Calculated properties

[HSE] MoSi4Ti3 (Pmmm), tungsten replacing molybdenum (W_Mo), 1 out of 4: substitution energy = 0.5 eV